Computed values

formula & case & functional & remark & product-state bond length of the newly formed Sn–Si bond [Å] \\
\hline
Si(001)-2x1:H & reaction SnCl4(g) + H* → SnCl3* + HCl(g) (exchange with a surface group; the two bonds swap partners) at a surface Si atom, 2.36 nm² cell & r2SCAN+rVV10 & other bonds change too & 2.58 \\